First-principles data

According to DFT-r2SCAN, an O atom (bonded to 1 Ga and 3 Zn; 3.46 Å from the defect) at an O vacancy holding one H (charge +1; as H on metal; the missing O was bonded to 2 In and 1 Zn; nearest metals Zn at 2.1 Å, In at 2.1 Å, In at 2.1 Å, Ga at 3.0 Å and Zn at 3.5 Å) in amorphous InGaZnO4 (cooled at 3 K/ps) (remark: such values missed their lab check; a learned potential made the glass) has a quadrupole coupling C_Q of ¹⁷O of 3.66 MHz and a field-gradient asymmetry η of 0.19.
At the r2SCAN+rVV10 level, the band of the antisymmetric C-H stretch of CH3 bonded to Si (4 modes per cell) at the reacting site before the step O-H* + O-SiMe2(NMe2)* → (O)2SiMe2* + HNMe2 (earlier: SiMe2(NMe2)2 binds at O-H and loses NMe2 as HNMe2) on a-SiO2 terminated by OH at an areal density of 4.1 nm⁻² (1.5 nm² cell) (remark: such values missed their lab check in r2SCAN+rVV10; one small patch, and a learned potential made the glass) shows a harmonic wavenumber of the band's lowest mode of 3090 cm-1 and a harmonic wavenumber of the band's highest mode of 3103 cm-1.
According to transition-state theory on r2SCAN+rVV10, the reaction Zr(NMe2)4 → Zr(NMe2)3* + NMe2* (Zr(NMe2)4 = tetrakis(dimethylamido)zirconium) on a-Al2O3 with an OH site density of 7.2 sites/nm² (1.11 nm² cell, gas at 10 Pa) (remark: this method missed its lab check on sticking probabilities; crowded by its periodic images; includes a surface proton's move; one patch of a glass that a learned potential made; other bonds change too; the saddle may be that of another motion; the slab has a lower form; with estimated vibrations) has a log10 of the prefactor of the reaction from the adsorbed state in s⁻¹ (250 °C) of 11.8 and a log10 of the rate constant of the reaction from the adsorbed state in s⁻¹ (250 °C) of 1.5.
At the r2SCAN+rVV10 level, Ti3/Mo(110) (lowest flat-lying form) shows a shortest Ti-Ti distance within the cluster of 2.81 Å, a shortest distance to a surface Mo atom of 2.53 Å, a net Bader charge on the cluster of 1.97 e, a net Hirshfeld spin moment on the cluster of 2.3 μB and an adhesion energy against the free cluster frozen in this shape (positive if bound) of 12.09 eV.
According to PBEsol ΔSCF on r2SCAN+rVV10 geometries, a Hf atom (in Cl3Hf; bonded to 3 Cl, and to Cu of the surface) of the adsorbed product of the step HfCl4 → HfCl3* + Cl* on clean Cu(111) (coverage 1.14 per nm²) (remark: its lab check passed, but had no case like this; its calibration, in a metal, may not carry over; the product may have lower forms; less sure for a transition metal in a compound) has a core-level Hf 4f7/2 binding energy (from the Fermi level, calibrated to one measured line) of 15.88 eV.
According to harmonic transition-state theory on RPBE//rev-vdW-DF2, Si3H8* → SiH3SiH2SiH2* + H* on the Si-terminated CoSi2(111) surface (remark: the saddle is mainly another motion than the bond's breaking) has a log10 of the reaction probability per collision from the gas (300 °C) of -9.8.
At the PBEsol on r2SCAN+rVV10 geometries level, anatase TiO2 with 2 Bi for Ti and 1 O vacancy in 12 formula units (lowest arrangement found, stress-free, space group P1, the ideal anatase cell's axes a ≤ b) (remark: this method missed its lab check; the anatase cell is partly reconstructed) shows an optical permittivity along a of 6.12, an optical permittivity along b of 6.26 and an optical permittivity along c of 5.85.
According to DFT-HSE06, Si dangling bond back-bonded to two Si and one O near the interface of the ZrO2/SiO2/Si(001) stack (0.6 Å into the Si from interface 1, the upper (001) face of Si against SiO2, Fermi level at the VBM of Si, against H2 molecules) (remark: one site in one model; not checked against measurements) has a formation energy from the H-passivated site (charge +1) of 0.85 eV, a formation energy from the H-passivated site (charge 0) of 1.26 eV and a formation energy from the H-passivated site (charge -1) of 2.61 eV.
According to RPBE + defect scattering theory, the Ir_Al defect in cubic ruthenium aluminide (RuAl) (Pm-3m) (remark: not checked against measurements; it's magnetic in only some functionals) has a residual resistivity in the dilute limit of 8.29 μΩ cm per at.%.
At the rev-vdW-DF2 level, CH3N* → CH2N* + H* on W(110) (remark: not checked against measurements) shows a reaction energy (each species adsorbed separately) of -0.19 eV.
According to DFT-r2SCAN, oxygen vacancy (V_O) in amorphous indium zinc oxide with In:Zn = 1:1 (remark: a learned potential made the glass; not checked against measurements) has a standard deviation over sites of the lowest single-hop barrier (charge +2, the vacancy moves) of 0.36 eV.
At the transition-state theory on optB88-vdW//r2SCAN+rVV10 level, the reaction Mo(NtBu)2(NMe2)2 → Mo(NtBu)2(NMe2)* + NMe2* (Mo(NtBu)2(NMe2)2 = bis(tert-butylimido)bis(dimethylamido)molybdenum) at a full inhibitor layer of ethanol (bound by EtOH → C2H5O* + ½ H2; 6.7 per nm²) on bare TiN(100) (1.78 nm² cell, gas at 10 Pa) (remark: not checked against measurements; from a constrained structure, not a true saddle; with estimated vibrations) shows a Arrhenius activation energy of the reaction from the adsorbed state (250 °C) of 4.09 eV, a log10 of the rate constant of the reaction from the adsorbed state in s⁻¹ (250 °C) of -30.9 and a log10 of the reaction probability per collision (250 °C) of -43.3.
According to RPBE//PBE0-D3(BJ), the gas-phase reaction AlH2(N(CH3)2) → AlH3 + CH3NCH2 (remark: the same calculation in ωB97M-V missed its lab check on main-group barriers; the saddle lies below the separated products) has an activation enthalpy at 298 K (one step) of 138.9 kJ/mol.
At the HSE06 ΔSCF on r2SCAN+rVV10 geometries level, a surface Hf atom (bonded to 6 O, and to O of the adsorbate; 1.3 Å below the adsorbate-free surface's top heavy atom; one of 2 alike) beside intact adsorbed acetic acid on pristine (-111) facet of m-HfO2 (coverage 0.76 per nm²) (remark: its lab check passed, but had no case like this; at best metastable, as a reacted form is lower; less sure for a transition metal in a compound) shows a core-level Hf 4f7/2 binding-energy shift (relative to the substrate's own line) of 0.05 eV.
According to scalar-relativistic r2SCAN, the N–Ge pair (neutral atoms, isolated) (lowest electronic state found, classical scattering by the repulsive part of the potential, by centre-of-mass energy) (remark: not checked against measurements) has a momentum-transfer cross section (at 100 eV) of 2.31 Å², a momentum-transfer cross section (at 300 eV) of 1.29 Å², a momentum-transfer cross section (at 1000 eV) of 0.607 Å² and a momentum-transfer cross section (at 3000 eV) of 0.266 Å².
At the ωB97M-V//r2SCAN+rVV10 level, acetic acid on the clean AlN(10-10) surface (coverage 1.08 per nm², reacted: split into C2H3O2 (on Al) and H (on N), 1 O-H bond opened) (remark: not checked against measurements; other products may be lower) shows a reactive adsorption energy from the gas (negative if exothermic) of -4.75 eV.